Computed values

Formula & Space group & Case & Method & Result \\
\hline
YScAl$_{2}$N$_{4}$ & R-3m & - & PET-OMAD-S (machine-learned potential) & lowest zone-center optical phonon frequency (negative if imaginary) 107.4 cm-1; directionally averaged lattice thermal conductivity κ$_{L}$ at 300 K 8.988 W m⁻¹ K⁻¹; κ$_{L}$ perpendicular to c at 300 K 10.15 W m⁻¹ K⁻¹; κ$_{ph}$ ∥ c at 300 K 6.670 W m⁻¹ K⁻¹; average lattice thermal conductivity of the isotopically pure crystal at 300 K 8.989 W m⁻¹ K⁻¹ \\
Lu & P63/mmc & +2% biaxial strain in the (0001) plane & PBE & lowest zone-center optical phonon frequency (negative if imaginary) 72.80 cm-1 \\